Q: What does transition-state theory on rev-vdW-DF2//r2SCAN+rVV10 give for the reaction O-H* + MoCl5 → O-MoCl4* + HCl at a full inhibitor layer of 2,2,6,6-tetramethyl-3,5-heptanedione (enol) (bound by Hthd + OH* → C11H19O2* + H2O; 1.4 per nm²) on a-SiO2 with a surface OH coverage of 4.1 per nm² (1.45 nm² cell, gas at 10 Pa) (remark: not checked against measurements; one patch of a glass that a learned potential made; the reference layer relaxed to a lower form; the slab has a lower form; with estimated vibrations)?
A: The log10 of the net rate per site in s⁻¹, ignoring competing reactions (250 °C) is -6.9, the log10 of the net rate per site in s⁻¹, ignoring competing reactions (400 °C) is -5.7 and the log10 of the net rate per site in s⁻¹, ignoring competing reactions (550 °C) is -4.9.

Q: What does transition-state theory on optB88-vdW//r2SCAN+rVV10 give for the reaction O-H* + MoO2Cl2 → O-MoO2Cl* + HCl at a full inhibitor layer of bis(dimethylamino)dimethylsilane (bound by SiMe2(NMe2)2 + H* → SiC4H12N* + C2H7N; 2.0 per nm²) on β-Si3N4(0001) slab carrying 6.0 OH and 6.0 NH surface groups per nm² (1.50 nm² cell, gas at 10 Pa) (remark: not checked against measurements; an unconfirmed saddle; the slab has a lower form; with estimated vibrations)?
A: The log10 of the net rate per site in s⁻¹, ignoring competing reactions (250 °C) is -11.3, the log10 of the net rate per site in s⁻¹, ignoring competing reactions (400 °C) is -9.1 and the log10 of the net rate per site in s⁻¹, ignoring competing reactions (550 °C) is -7.7.